According to GGA-PBEsol, hexagonal AuCa2P2Pt [P-6m2] ((001) biaxial strain, ε_∥ = +4.5%, ε_⊥ = 0) has an average DOS within approximately ±0.2 eV of the Fermi level of 0.300 states/eV per atom, an E(ε) − E(0) of 41.23 meV per atom and an avg. in-plane stress (+ = tension) of 6.711 GPa.
According to GGA-PBEsol, monoclinic potassium fluoroselenite [P21/m] has a volume per atom of 18.3 Å3/atom.
At the HSE06 level, orthorhombic HfN4TiZr2 [Pmm2] (remark: doubtful: it includes the strain energy of another functional's geometry) shows a formation energy of -1.79 eV per atom.
At the r²SCAN level, wurtzite-stannite Cu2GeHgS4 [Pmn21] shows a formation energy of -0.40 eV per atom.
According to MACE-MPA-0 (machine-learned potential), tetragonal CuMoRu2 [I4/mmm] has a formation energy of 0.15 eV per atom.
According to HSE06, orthorhombic GeSi [Pmma] (pressurized to 2 GPa) has a computed direct gap E_g,dir of 1.160 eV.
According to N12, Ra3Sr2CaSe3Te3 [Cm] (remark: doubtful: it includes the strain energy of another functional's geometry) has an alloy formation enthalpy from the R3m parent compounds RaSrSeTe and RaCaSeTe of 3.547 meV per atom.
At the r²SCAN level, Ca4Pt2FeNiN2 [I4/mmm] (+1.6% biaxial strain in the (001) plane) shows an average DOS within approximately ±0.2 eV of the Fermi level of 0.245 states/eV per atom, a spin polarization near E_F of 58.98 %, a highest spin moment of any atom of 2.202 μ_B, an E(ε) − E(0) of 4.542 meV per atom and an avg. in-plane stress (+ = tension) of 2.527 GPa.
According to r²SCAN, tetragonal Ta2W [I4/mmm] has an average DOS within approximately ±0.2 eV of the Fermi level of 0.892 states/eV per atom and a mean Fermi speed of 5.442 10⁵ m/s.
At the LDA level, HgCd3S2Te2 [P3m1] shows a formation energy of -0.39 eV per atom.
At the rVV10 level, monoclinic iodine dioxide fluoride [Cc] (+2% equibiaxial strain in (010)) shows a lattice parameter a of 8.648 Å, a cell parameter along the b axis of 5.411 Å, a unit-cell edge length c of 5.927 Å, a density of 4.533 g/cm³, an average nearest-neighbor distance of 1.883 Å and a smallest first-neighbour distance of oxygen of 1.790 Å.
According to MACE-MPA-0 (machine-learned potential), ZrMoNiSi3 [Amm2] has an arithmetic mean of the Voigt and Reuss shear moduli of 53.43 GPa, a Hill-averaged Young's modulus of 143.0 GPa, a VRH Poisson's ratio of 0.339, a polycrystalline longitudinal sound velocity of 5.980 km/s, a transverse sound velocity v_t of the polycrystalline aggregate of 2.955 km/s and a Θ_D (elastic) of 401.1 K.
According to SevenNet-l3i5 (machine-learned potential), tetragonal Cl4K2Te [I4/mmm] has a volume per atom of 32.7 Å3/atom.
At the r²SCAN level, cubic Fe4NbSc [F-43m] shows a formation energy of -0.11 eV per atom.
According to rVV10, tetragonal AuLa5 [P4/mmm] has a computed bandgap energy of 0.00 eV.
At the GGA-PBEsol level, orthorhombic MnPt5 [Cmmm] (-2% equibiaxial strain in (010)) shows a volume per atom of 14.5 Å3/atom.
At the r²SCAN level, monoclinic Hg3Mg2Se3SnTe3 [Cm] shows a volume per atom of 32.0 Å3/atom.
At the PET-OMat-S (machine-learned potential) level, kesterite copper zinc tin selenide [I-4] (+1% equibiaxial strain in (100)) shows a lowest optical-branch frequency at the BZ center (negative for an imaginary mode) of 58.27 1/cm.
At the PET-OMat-S (machine-learned potential) level, monoclinic Al2Ga2InP5 [Cm] shows a volume per atom of 21.9 Å3/atom.
According to r2SCAN+SOC, orthorhombic copper germanium selenide has an average DOS within approximately ±0.2 eV of the Fermi level of 0.126 states/eV per atom.
At the r2SCAN+rVV10 level, hexagonal BNi6Si2 [P-62m] shows a formation energy of -0.48 eV per atom.
According to GGA-PBEsol, rhombohedral AlIn2N5Sc2 [R-3m] has a Θ_D (elastic) of 648.8 K.
At the r²SCAN level, tetragonal B2LaMo2N2Y [P4mm] shows a formation energy of -0.96 eV per atom.
According to HSE06, trigonal Fe2Ga2Ge [P-3m1] (remark: not the ground state; without LO-TO splitting) has a highest phonon wavenumber at q = 0 (without LO–TO splitting) of 258 1/cm.